When C-on-Si substitution near the interface of a nitrided SiO$_{2}$ layer on 4H-SiC(11-20) (2.3 Å on the 4H-SiC side of interface 1) is calculated with HISS (remark: one site in one model; one charge is only metastable; the same calculation in HSE06 missed its lab check), the ε(0/-1) − E$_{VBM}$, 4H-SiC is 3.80 eV, the ε(0/-2) − E$_{VBM}$, 4H-SiC is 3.83 eV and the ε(-1/-2) − E$_{VBM}$, 4H-SiC is 3.86 eV.